DFT results

formula & symmetry & system & theory & aluminum-27 nuclear quadrupole coupling eQV_zz/h [MHz] & η & local spin population from Voronoi analysis [electrons] & l = 0 projected spin population in the atom's PAW sphere [electrons] & net p-electron spin within the atom's projector augmented-wave sphere [electrons] & atomic d spin population ρ$_{d}$ (PAW sphere) [electrons] \\
\hline
wurtzite AlN & P6$_{3}$mc, no. 186 & Os$_{Al}$ defect, charge +3, spin 1, about C3v symmetry, nucleus: Al with 4 N at 1.86 to 2.01 Å, 3.23 Å from the atom with the most spin, mean of 3 alike & HSE06 & 11.6 & 0.06 & 0.012 & 0.001 & 0.006 & 0.003 \\